{"compound": "Pt1 Se6 Sn3 Te6 Zr2", "space_group": "Cm", "method": "r2SCAN+D3(BJ)", "formation enthalpy [eV/atom]": -0.6}
{"compound": "Cd4 Hg1 Te5", "space_group": "Cm", "method": "DFT-PBEsol", "formation enthalpy [eV/atom]": -0.3}
{"compound": "Ag2 Cd4 Ga1 In1 Se8", "space_group": "Amm2", "method": "PET-OMat-S (machine-learned potential)", "formation enthalpy [eV/atom]": -0.5}
{"compound": "AgBSe2", "space_group": "P-1", "method": "r2SCAN+D3(BJ)", "formation enthalpy [eV/atom]": -0.1}